rhombohedral ThTaN3 [R-3c] by r²SCAN+rVV10 => density 11.61 g/cm³, cohesive energy 7.57 eV/atom
ScMoC2 [P63/mmc] by isotropic Eliashberg theory in PBEsol => superconducting temperature by isotropic Eliashberg theory 40.7 K